Calculated properties

According to r2SCAN ΔSCF, an O atom (neighbours Zn at 1.91 Å (which has 4 O), In at 2.09 Å (5 O), In at 2.18 Å (6 O), In at 2.27 Å (6 O)) in amorphous form of InGaZnO4 (non-defective cell, melt-quench realization 4) (remark: not checked against measurements; a learned potential made the glass) has a core-level O 1s binding-energy shift (relative to its element's mean in the defect-free film) of 0.19 eV.
At the r2SCAN ΔSCF on r2SCAN+rVV10 geometries level, an O atom (in C13H17HfO4; bonded to C and O; one of 2 alike) of the adsorbed product of the step O-Hf(MeCp)2(OMe)* + O3 → O-Hf(MeCp)(OMe)(MeCpO3)* (earlier: Hf(MeCp)2Me(OMe) binds at O-H and loses Me as CH4) on (101) surface of α-cristobalite SiO2 with a single-silanol density of 4.9 nm⁻² (0.61 nm⁻² coverage) (remark: not checked against measurements; the product may have lower forms; less sure, as electrons probably drifted into a level that the hole pulls down) shows a core-level O 1s binding-energy shift (relative to O bonded to O in gaseous O3) of -2.78 eV and a final-state (screening) part of the O 1s shift (relative to O bonded to O in gaseous O3) of -1.89 eV.